First-principles data

Al₂GaGeLa₂(11-20) slab [P-6m2, no. 187], 4.3 Å thick layer; hybrid DFT (HSE06); density of states within about 0.2 eV of the Fermi level: 0.673 states/eV per atom
Sr2Ni3 [P-3m1]; r²SCAN+rVV10; density of states within about 0.2 eV of the Fermi level: 0.804 states/eV per atom
As₂Au₂CsK₂Na [Pm, no. 6]; DFT (r2SCAN); hole mass (harmonic mean over directions): 3.342 m_e
Ag₂GeS₃SeSr [P1, no. 1], point defect P_S (site 3 of 3), sublattice concentration 1/12; DFT (r2SCAN); lattice constant a: 6.185 Å; lattice constant b: 6.237 Å; lattice constant c: 6.277 Å; mean distance from the doped site to its 3 nearest neighbours: 2.382 Å; change in volume per atom: -0.691 %
Ti2VSn [P4/mmm], (110) surface, 7.0 Å film; DFT (LDA); calculated band gap: 0.00 eV
SnGe3Se8 [C2]; TPSSh; calculated widest gap near the Fermi level: 2.428 eV; calculated gap between filled and empty levels: 2.428 eV
Al₅Ni₂TaTi₂(101) slab [P4/mbm, no. 127], 5.3 Å thick layer; hybrid DFT (HSE06); work function: 4.29 eV
gray antimony (Sb); hybrid DFT (HSE06) (remark: doubtful); density of states within about 0.4 eV of the Fermi level: 0.126 states/eV per atom
Ag₂IrZn₈ [Immm, no. 71]; r²SCAN+D3(BJ)-ATM; density of states within about 0.4 eV of the Fermi level: 0.240 states/eV per atom
As₄Ga₃In₂P [Cm, no. 8], point defect V_As× (site 3 of 4), 30-atom supercell; DFT-PBEsol; calculated widest gap near the Fermi level: 0.468 eV; calculated gap between filled and empty levels: 0.000 eV
Cl₂IK(11-20) slab [P6₃/mmc, no. 194], 5.0 Å thick layer; DFT-PBEsol; electron affinity: 3.86 eV
Ir2Zn2Ga [P4/mbm], Al substituting for Zn, 1 in 12; hybrid DFT (HSE06); density of states within about 0.4 eV of the Fermi level: 0.214 states/eV per atom